First-principles data

Task: estimate the DFT-r2SCAN result for Cr5Co11Ga8 [P-42m].
Answer: density 8.60 g/cm³, energy above competing phases 41 meV/atom, cohesive energy 3.92 eV/atom and states at Fermi level 0.44 per eV per atom

Task: estimate the DFT-r2SCAN result for Ir2 O6 Pt1 [Pnma].
Answer: density 11.42 g/cm³, energy above competing phases 21 meV/atom, cohesive energy 4.93 eV/atom and states at Fermi level 0.31 per eV per atom